First-principles data

| formula | symmetry | case | theory | remark | result |
|---|---|---|---|---|---|
| bare Al(111) | - | ordered monolayer of the carboxylic acid C11H5F17O2 (R-COOH → RCOO* + ½ H2, R = 1H,1H,2H,2H-perfluorodecyl), 2.42 molecules per nm², 1 per cell | rev-vdW-DF2 | this kind of calculation missed its lab check; such changes were mostly too negative; a thicker slab binds a little more weakly | work function change upon coating -0.71 eV |
| gas-phase dissociative ionization e⁻ + Y(allyl)3 → Y(allyl)2⁺ + allyl + 2 e⁻ | - | - | r2SCAN-D4//ωB97X-D3(BJ) | not checked against measurements | thermochemical threshold at 0 K 8.05 eV |
| unmodified HfO$_2$(001) in the monoclinic phase | - | ordered monolayer of the thiol C11H25NS (R-SH → RS* + H*, R = 11-aminoundecyl, H* on a surface anion) | optB88-vdW on rev-vdW-DF2 geometries | this kind of calculation missed its lab check | optimal packing density in terms of energy per molecule, comparing 2.53 and 3.79 3.79 molecules/nm² |
| CH$_3$CH$_2$OH(ads) → CH$_2$CH$_2$OH(ads) + H(ads) on Ru(0001) at a CH$_3$ precoverage of 5.9 nm⁻² | - | 1.02 nm² cell | RPBE//rev-vdW-DF2 | not checked against measurements | energy of reaction with all species adsorbed separately 0.27 eV |
| the gas-phase protolysis TaH3Cl2 + H2 → TaH4Cl + HCl | - | - | PBE0-D3(BJ)//ωB97X-D3(BJ) | the same calculation in ωB97M-V missed its lab check on transition metals' reaction enthalpies | ΔH of reaction at 298 K 197.0 kJ/mol |
| amorphous InGaZnO_x (In/Ga/Zn molar ratio 2/3/1) | - | O atom (neighbours Ga at 1.90 Å (which has 4 O), Zn at 2.03 Å (4 O), In at 2.08 Å (4 O), In at 2.41 Å (5 O); 2.58 Å from the defect) at an O vacancy (charge +2; the missing O was bonded to 4 In; nearest metals In at 2.0 Å, In at 2.3 Å, In at 2.3 Å, In at 2.4 Å and Ga at 3.8 Å) | LAK with a full core hole on r2SCAN geometries | such values missed their lab check; a learned potential made the glass; includes a lasting rearrangement of the glass | oxygen K-edge absorption threshold shift ΔE relative to the same atom in the absence of the defect 0.11 eV; shift in the center of gravity of the O K-edge absorption relative to the same atom without the defect -0.23 eV |
| freestanding Hf$_{0.5}$Zr$_{0.5}$O$_2$ membrane with (112) faces and 8 cation layers, derived from the tetragonal P42/nmc polymorph | - | indexed on a 3.6 × 3.6 × 5.2 Å cell, Hf and Zr in alternate planes, with 5 H2O taken up on each face per 37 Å² cell | r2SCAN+rVV10 | not checked against measurements; it may have no barrier to the lower form; some molecules are loosely bound and turn easily; sensitive to the arrangement of H; only metastable | effective coordination number (ECoN) of cation layer 7 from the higher-vacuum-level surface 6.1; effective coordination number (ECoN) of cation layer 8 from the higher-vacuum-level surface 6.4 |
| N vacancy near the interface of Si$_3$N$_4$ on polar GaN surfaces | - | 1.4 Å into the GaN from interface 1, the Ga face, (0001), of GaN against Si3N4 | HISS | one site in one model; a metastable level in HSE06; the same calculation in HSE06 missed its lab check | Fermi level position above the GaN VBM where the stable charge state changes between +3 and +2 0.94 eV; Fermi level position above the GaN VBM where the stable charge state changes between +2 and +1 0.78 eV |
| amorphous InGaZnO_x (In/Ga/Zn molar ratio 1/3/6) | - | O atom (bonded to 1 In, 1 Ga and 1 Zn; 2.95 Å from the defect) at an O vacancy (charge 0; the missing O was bonded to 1 Ga and 3 Zn; nearest metals Zn at 1.5 Å, Ga at 1.6 Å, Zn at 2.0 Å, Zn at 2.7 Å and Zn at 3.5 Å) | HSE06 on r2SCAN geometries | such values missed their lab check; a learned potential made the glass | oxygen-17 quadrupolar coupling C_Q 5.73 MHz |
| hydroxylated wurtzite ZnO(0001), with 5.6 bridging OH per nm² | - | ordered monolayer of the aminosilane C22H49NSi (O-H* + R-SiMe2(NMe2) → O-SiMe2R* + HNMe2, R = octadecyl), 2.77 molecules per nm², 1 per cell | optB88-vdW on rev-vdW-DF2 geometries | this kind of calculation missed its lab check; the polar slab has an unscreened field; such changes were mostly too negative | work function shift ΔΦ on coating (vacuum-level step, excluding band bending) 0.76 eV |
| α-cristobalite SiO2(101) with 2.4 OSiMe3 and 2.4 OH per nm² | - | C atom (in a molecule with no bond to the surface; bonded to 2 H and 2 C; one of 2 alike) of intact adsorbed butanal, coverage 0.61 per nm² | r2SCAN ΔSCF on r2SCAN+rVV10 geometries | not checked against measurements; one of several forms of this termination; at best metastable, as a reacted form is lower | core-level C 1s binding-energy shift (relative to C bonded to 2 H and 2 C in gaseous butanal, a mean over 2 such atoms) -0.89 eV; initial-state part of the C 1s shift (relative to C bonded to 2 H and 2 C in gaseous butanal, a mean over 2 such atoms) 0.06 eV; final-state (screening) part of the C 1s shift (relative to C bonded to 2 H and 2 C in gaseous butanal, a mean over 2 such atoms) -0.95 eV |
| HCHO adsorbed on the Rh(100) surface | - | - | detailed balance with unit sticking on RPBE//rev-vdW-DF2 | the same calculation in rev-vdW-DF2 missed its lab check on binding energies | log10 of the desorption rate constant in s⁻¹ at 200 °C 10.9; log10 of the desorption rate constant in s⁻¹ at 300 °C 12.0; log10 of the desorption rate constant in s⁻¹ at 400 °C 12.7 |
| zinc-blende CdTe | F-43m | vacancy of Cd next to interstitial H, charge +1, Cs symmetry, local vibrational mode: the 3rd highest of 3 found about its light atoms, a bend or wag of H across its bond to Te | r²SCAN | - | H→D isotope shift of the defect's harmonic vibrational frequency -107.6 1/cm; harmonic frequency ratio r = ω(H)/ω(D) for deuterium substitution of the defect's hydrogen 1.396 |
| w-Zn$_{0.67}$Mg$_{0.33}$O with 2.08% Se on the anion sublattice | - | stress-free, one quasi-random Zn32Mg16O47Se cell, lowest unconstrained path found for polarization reversal in 48 formula units | PBEsol | not checked against measurements | ferroelectric switching barrier 55.6 meV per formula unit |
| zinc telluride (ZnTe) | #216 | H-H pair ($\mathrm{H_{i}}$–$\mathrm{H_{i}}$), charge 0, nearly D2d symmetry, local vibrational mode: the highest of 4, mainly a stretch of H-H | HSE06 at r2SCAN's lattice | - | harmonic vibrational frequency (64-site supercell, single k-point) 4232 1/cm |
| amorphous InGaZnO_x (In/Ga/Zn molar ratio 3/2/1) | - | O atom (bonded to 1 In, 1 Ga and 1 Zn; 3.91 Å from the defect) at interstitial H (charge -1; as a hydroxyl; nearest metals Ga at 2.5 Å, In at 2.6 Å, Zn at 2.6 Å, Zn at 3.0 Å and In at 3.1 Å) | r²SCAN | not checked against measurements; a learned potential made the glass; it may ionize in a larger cell; metals trap two of the electrons, and in HSE06 such forms are almost never as stable as charge +1; includes a lasting rearrangement of the glass; without the cell's charged background, about 0.2 eV higher per unit of positive charge; with the core hole its sign may differ | initial-state contribution to the O 1s binding energy shift from the average over O atoms in the defect-free film 0.26 eV; initial-state oxygen 1s core-electron binding energy minus that of the same atom without the defect 0.08 eV |
| Ti adatom on Si/Ti-terminated C54 TiSi2(100) | - | ideal cut, with a the shortest axis and c the longest | PBEsol + transition-state theory with r2SCAN vibrations | the same calculation in r2SCAN missed its lab check on pure metals' adatoms; a lower path may exist; may depend on the cell's size; uses lower magnetic states in which it wasn't relaxed; this ideal face wouldn't be stable in equilibrium; the path runs obliquely to this direction | log10 D$_{defect}$ (cm²/s) at 300 °C, ⊥ [0-11] -18.3; log10 of the mass-transfer surface diffusivity δ$_s$·D$_s$ in cm^3/s across [0-11] at 100 °C, stoichiometric composition -39.5; log10 of the mass-transfer surface diffusivity δ$_s$·D$_s$ in cm^3/s across [0-11] at 300 °C, stoichiometric composition -29.2; log10 of the mass-transfer surface diffusivity δ$_s$·D$_s$ in cm^3/s across [0-11] at 400 °C, stoichiometric composition -26.4 |
| isolated neutral Lu–Lu atom pair | - | lowest electronic state found, relative to the separate atoms | scalar-relativistic ωB97M-V | not checked against measurements | pair potential V(r) at r = 0.4 Å 9608.7 eV; pair potential V(r) at r = 0.45 Å 6635.9 eV; pair potential V(r) at r = 0.5 Å 4709.3 eV; pair potential V(r) at r = 0.6 Å 2418.4 eV; pair potential V(r) at r = 0.7 Å 1300.1 eV; pair potential V(r) at r = 0.8 Å 733.1 eV |
| clean Cu(111) surface | - | Cl atom (bonded to 3 Cu of the surface; one of 2 alike) of the adsorbed product of the step WCl4* → WCl3* + Cl* (earlier: WCl5 dissociates at its bond to Cl), coverage 1.14 per nm² | PBEsol ΔSCF on r2SCAN+rVV10 geometries | not checked against measurements; the product may have lower forms | Cl 2p3/2 binding energy shift relative to Cl bonded to H in gas-phase HCl (work function of the adsorbate-free surface added) -4.10 eV |
| 4H-SiC | P63mc | Mg on Si's site next to Mg on Si's site, 4H polytype, charge -1, spin 3/2, on the hexagonal site of Si and the quasi-cubic site of Si, about C1 symmetry, nucleus: C with 3 Si at 1.85 to 1.87 Å and 1 Mg at 2.17 Å, 3.52 Å from the atom with the most spin | DD-PBE0 on HSE06 geometries | - | isotropic ¹³C hyperfine coupling constant 12.6 MHz; b(¹³C) (where A∥ = a + 2b) 15.9 MHz; spin-up minus spin-down electron count in the atom's Voronoi cell 0.499 electrons |
| gaseous SiFClBr2 | - | name: dibromochlorofluorosilane | G0W0@ωB97X-D3(BJ)//ωB97X-D3(BJ) | not checked against measurements | binding energy of occupied level 13, counted from the highest, with levels of like energy grouped 25.0 eV; binding energy of occupied level 14, counted from the highest, with levels of like energy grouped 26.5 eV; binding energy of occupied level 15, counted from the highest, with levels of like energy grouped 38.1 eV |
| gaseous SbCl3(OMe2) | - | name: trichloro(dimethyl ether)antimony | PBE0-D3(BJ)//ωB97X-D3(BJ) | not checked against measurements | VIE 9.67 eV; adiabatic ionization energy 9.19 eV; EA_v 0.20 eV; adiabatic electron affinity EA_ad (anion fragments into a weakly bound complex) 1.74 eV; anion VDE (anion is a weakly bound complex of fragments) 3.65 eV |
| the reaction SiI4* → SiI3* + I* on Si-terminated ZrSi2(021) (axes c < a < b) | - | - | harmonic transition-state theory on optB88-vdW//rev-vdW-DF2 | the same calculation in rev-vdW-DF2 missed its lab check on barriers; it probably has a faster way to split | log10 k$_f$(200 °C) in s⁻¹ 11.1; log10 k$_f$(300 °C) in s⁻¹ 11.4; log10 k$_f$(400 °C) in s⁻¹ 11.6; log10 k$_b$ (s⁻¹ per site, unit coverages) at 300 °C 1.2 |
| bulk solid phase of La$_2$O$_3$ | P-3m1 | etch reaction 1/2 La2O3(s) + 3 HCl(g) + PMe3(g) → LaCl3(PMe3)(g) + 1.5 H2O(g) | ωB97M-V//r2SCAN+rVV10 | only r2SCAN+rVV10 has a lab check's verdict | net reaction energy per atom removed -0.58 eV |
| single Mo adatom at a triangular-microfacet step edge (B step) on the (0001) face of Re | - | - | PBEsol | the same calculation in r2SCAN+rVV10 missed its lab check on barriers | migration barrier on the upper terrace, by hopping 0.345 eV; migration barrier along the step bottom, by hopping 0.299 eV; interlayer hopping barrier E$_a$, upper step edge → lower terrace 1.423 eV; ES barrier for descent by hopping, E$_{saddle}$(step) − E$_{saddle}$(terrace) 1.116 eV; step-down diffusion barrier via atomic exchange, relative to the upper-edge site 0.910 eV; excess energy of the exchange-descent transition state over the terrace-diffusion transition state 0.603 eV |
| BiSbTe$_3$ | #10 | substitutional Si impurity at the Te site ($\mathrm{Si_{Te}}$), an ordered alloy, on the 2n site with 1 Sb + 2 Bi neighbours at a mean 3.04 Å | DD-RSH-CAM | an unsure finite-size correction; spin-orbit coupling matters here, and is left out; this method missed its lab check | (0/-2) CTL above the VBM 0.10 eV; (0/-2) CTL below the CBM 0.38 eV |
| O vacancy near the interface of a ZrO$_2$ and SiO$_2$ bilayer on Si(001), ZrO$_2$ outermost | - | 4.7 Å into the amorphous ZrO2 from interface 3, the second interface of SiO2 with ZrO2, at a site bonded to 3 Zr | HSE06 | one site in one model | total spin magnetic moment (q = +1) 1 Bohr magnetons; nearest Zr–Zr spacing across the vacancy for q = +1 3.77 Å; maximum Hirshfeld spin moment on a single atom (Zr), charge state +1 0.39 Bohr magnetons |
| product complex of the gas-phase protolysis NiCp2 + CH3CH2OH → Ni(CH3CH2O)Cp + CpH | - | triplet | ωB97X-D3(BJ) | - | H–C separation for the bond created by the reaction 1.11 Å; H-C Mayer bond order (bond formed by the reaction) 0.91 |
| gaseous WF5(NiPr2) | - | name: (diisopropylamido)pentafluorotungsten | binary-encounter-Bethe (BEB) theory on G0W0 levels//ωB97X-D3(BJ) | not checked against measurements | electron-impact total ionization cross section (TICS) at 100 eV 28.0 Å²; electron-impact total ionization cross section (TICS) at 200 eV 23.8 Å²; electron-impact total ionization cross section (TICS) at 500 eV 14.8 Å²; electron-impact total ionization cross section (TICS) at 1000 eV 9.18 Å² |
| isolated Sb adatom at a close-packed step edge of Ir(100) | - | - | r2SCAN+rVV10 | - | first-neighbour Ir distance at the step foot 2.71 Å; QTAIM charge at the foot of the step 0.59 e; absolute value of the Hirshfeld magnetic moment at the step's foot 0.00 Bohr magnetons |
| gaseous VC12H28O4 in the saturated vapor over solid V2(OiPr)8 | - | molecular crystal, space group P-1, 1 formula unit per primitive cell | PBE0-D4//rev-vdW-DF2 | the same calculation in rev-vdW-DF2 missed its lab check on differences between like compounds; melting and decomposition are ignored; this method overstates metal-organics' vapor pressures, on average over tenfold | gas-phase mole fraction at the 1 Torr saturation temperature 1 |
| Ga vacancy near the interface of SiO$_2$ on polar Al$_{0.25}$Ga$_{0.75}$N | - | 5.8 Å into the Al0.25Ga0.75N from interface 1, the metal face, (0001), of Al0.25Ga0.75N against SiO2, at a site bonded to 4 N | HSE06 | one site in one model; not converged with the cell's size; an unsure charge correction; this method missed its lab check | Fermi level position above the Al$_{0.25}$Ga$_{0.75}$N VBM where the stable charge state changes between -1 and -2 1.94 eV; E$_{CBM}$(Al$_{0.25}$Ga$_{0.75}$N) − ε(-1/-2) 1.78 eV; (-1/-2) charge transition level above the a-SiO$_2$ VBM 2.84 eV; (-1/-2) charge transition level below the CBM of amorphous SiO$_2$ 4.64 eV; Fermi level position above the Al$_{0.25}$Ga$_{0.75}$N VBM where the stable charge state changes between -2 and -3 2.29 eV; E$_{CBM}$(Al$_{0.25}$Ga$_{0.75}$N) − ε(-2/-3) 1.43 eV |